ωB97M-V/SMD//B3LYP-D4 gives the second transition state in the aqueous cleavage of the Si-F bond of Si(OSiH3)3-F (a cluster model of fluorinated SiO2) by water (helped by H3PO4) (3 further explicit waters, etchant at 1 mol/L, associative path; at this point: H transfer) a Si-F Wiberg bond order (bond to the leaving group) of 0.50, an intrinsic atomic orbital charge on the central Si of 1.91 e and an intrinsic atomic orbital charge on the leaving F of -0.63 e.

HSE predicts that the C_O defect in trigonal YOF has a distance from the C atom to its nearest neighbour, O (charge +1) of 1.44 Å, a displacement of the C atom from the lattice site (charge +1) of 0.39 Å, a distance from the C atom to its nearest neighbour, Y (charge -2) of 2.19 Å and a displacement of the C atom from the lattice site (charge -2) of 0.02 Å.

HSE06 ΔSCF on r2SCAN geometries predicts that S on O's site next to interstitial F in α-quartz SiO2 (space group P3221) (charge +1, atom: F with 1 S at 1.63 Å, part of the defect) (remark: such values missed their lab check, which had only other elements) has a core-level F 1s binding-energy shift (relative to F on O's site at charge +1) of -2.12 eV.

GGA-PBEsol gives the Mgᵢ defect in zincblende Si₀.₅Ge₀.₅ (ordered alloy, lowest-energy configuration along the migration path) (remark: not checked against measurements) a relaxation volume (charge +2, Fermi level at the valence band top) of 16.8 Å³ and a relaxation volume (charge +2, Fermi level at the conduction band bottom) of 10.6 Å³.